Calculated properties

Q: What does r²SCAN+rVV10 with HSE06 band edges give for cubic BaTe (100) on triclinic HfZrO4 (101) [baddeleyite (-101)], coincidence cell 2?
A: The valence offset (film less substrate) is 2.65 eV and the conduction offset (film less substrate) is -0.671 eV.

Task: estimate the r²SCAN+rVV10 with HSE06 band edges result for Pnma BaCu2Se2(001) on F-43m CdTe(110).
Answer: valence offset (film less substrate) 0.0673 eV and conduction offset (film less substrate) 0.466 eV

Q: What does r²SCAN+rVV10 with HSE06 band edges give for tetragonal TlAlF4 (001) on cubic LaAlO3 (100)?
A: The valence offset (film less substrate) is -1.16 eV and the conduction offset (film less substrate) is -0.764 eV.

Q: What does r²SCAN+rVV10 with HSE06 band edges give for hexagonal BeO (10-10) on TiO2 (110) (P42/mnm), coincidence cell 3?
A: The valence offset (film less substrate) is -0.280 eV and the conduction offset (film less substrate) is 5.94 eV.

Task: estimate the r²SCAN+rVV10 with HSE06 band edges result for cubic KMgH3 (110) on cubic Si (110), coincidence cell 2.
Answer: valence offset (film less substrate) -2.62 eV and conduction offset (film less substrate) -0.121 eV

Q: What does r²SCAN+rVV10 with HSE06 band edges give for cubic ZnTe (110) on cubic Mg3P2 (110)?
A: The valence offset (film less substrate) is 0.815 eV and the conduction offset (film less substrate) is 0.618 eV.

Q: What does r²SCAN+rVV10 with HSE06 band edges give for Fm-3m Li2S(110) on I-42d CuGaSe2(103), fit 4?
A: The valence offset (film less substrate) is -1.57 eV and the conduction offset (film less substrate) is 1.39 eV.

Task: estimate the r²SCAN+rVV10 with HSE06 band edges result for I41/a BaAu2O4(112) on Fd-3m Si(110).
Answer: valence offset (film less substrate) -1.81 eV and conduction offset (film less substrate) 0.0818 eV

Task: estimate the r²SCAN+rVV10 with HSE06 band edges result for rhombohedral CaSnO3 (10-14) on orthorhombic Sr2Ta2O7 (010).
Answer: valence offset (film less substrate) 0.866 eV and conduction offset (film less substrate) 1.31 eV

Q: What does r²SCAN+rVV10 with HSE06 band edges give for tetragonal KAgO (110) on orthorhombic Ta3N5 (001)?
A: The valence offset (film less substrate) is -2.01 eV and the conduction offset (film less substrate) is -1.28 eV.

Q: What does r²SCAN+rVV10 with HSE06 band edges give for orthorhombic PbZrO3 (001) on cubic NaBr (100)?
A: The valence offset (film less substrate) is 0.0858 eV and the conduction offset (film less substrate) is -1.72 eV.

Task: estimate the r²SCAN+rVV10 with HSE06 band edges result for cubic AlSb (110) on orthorhombic Ba5Sb4 (001).
Answer: valence offset (film less substrate) -0.653 eV and conduction offset (film less substrate) 0.187 eV

Task: estimate the r²SCAN+rVV10 with HSE06 band edges result for orthorhombic ZnSiN2 (100) on cubic Ca3SnO (100).
Answer: valence offset (film less substrate) -3.61 eV and conduction offset (film less substrate) 1.03 eV

Q: What does r²SCAN+rVV10 with HSE06 band edges give for trigonal La2O3 (01-11) on trigonal SrZn2P2 (0001), coincidence cell 2?
A: The valence offset (film less substrate) is -3.13 eV and the conduction offset (film less substrate) is 0.698 eV.

Q: What does r²SCAN+rVV10 with HSE06 band edges give for tetragonal CdZnTe2 (112) [zincblende (110)] on orthorhombic BaCu2S2 (001)?
A: The valence offset (film less substrate) is -0.0712 eV and the conduction offset (film less substrate) is -0.574 eV.

Task: estimate the r²SCAN+rVV10 with HSE06 band edges result for cubic La2Zr2O7 (110) on tetragonal CuGaSe2 (110).
Answer: valence offset (film less substrate) -2.58 eV and conduction offset (film less substrate) 1.60 eV

Task: estimate the r²SCAN+rVV10 with HSE06 band edges result for cubic LaAlO3 (110) on orthorhombic YCrO3 (100).
Answer: valence offset (film less substrate) -0.704 eV and conduction offset (film less substrate) -0.268 eV

Task: estimate the r²SCAN+rVV10 with HSE06 band edges result for tetragonal InGaP2 (112) [zincblende (110)] on cubic Cu3NbSe4 (110).
Answer: valence offset (film less substrate) 0.0219 eV and conduction offset (film less substrate) -0.346 eV

Task: estimate the r²SCAN+rVV10 with HSE06 band edges result for F-43m CdTe(110) on R-3m Ba3V2O8(01-12).
Answer: valence offset (film less substrate) 2.28 eV and conduction offset (film less substrate) -1.77 eV

Task: estimate the r²SCAN+rVV10 with HSE06 band edges result for rhombohedral AgScO2 (0001) on tetragonal CuInS2 (101).
Answer: valence offset (film less substrate) -0.164 eV and conduction offset (film less substrate) 2.17 eV

Q: What does r²SCAN+rVV10 with HSE06 band edges give for orthorhombic BaTiO3 (100) on tetragonal PbTiO3 (100)?
A: The valence offset (film less substrate) is -1.09 eV and the conduction offset (film less substrate) is -0.437 eV.

Task: estimate the r²SCAN+rVV10 with HSE06 band edges result for hexagonal PrBr3 (10-11) on tetragonal BiOBr (001) (remark: 4f levels left out).
Answer: valence offset (film less substrate) 0.275 eV and conduction offset (film less substrate) 1.79 eV

Q: What does r²SCAN+rVV10 with HSE06 band edges give for tetragonal ZnGeP2 (110) on orthorhombic GeSe (001)?
A: The valence offset (film less substrate) is -0.188 eV and the conduction offset (film less substrate) is 0.348 eV.

Task: estimate the r²SCAN+rVV10 with HSE06 band edges result for trigonal MgI2 (0001) on trigonal SrMg2N2 (0001).
Answer: valence offset (film less substrate) -3.05 eV and conduction offset (film less substrate) -1.85 eV